First-principles data

[harmonic transition-state theory on RPBE//rev-vdW-DF2] H atom transfer from adsorbed CH2C(CH)CH2 to the Al-terminated θ-CuAl2(001) surface, leaving CH2C(C)CH2* (remark: the surface itself rearranges): log10 of the forward rate constant in s⁻¹ (200 °C) = -3.5, log10 of the forward rate constant in s⁻¹ (300 °C) = -0.5, log10 of the forward rate constant in s⁻¹ (400 °C) = 1.6, log10 of the backward rate constant in s⁻¹ (300 °C, per site at unit coverages) = 2.2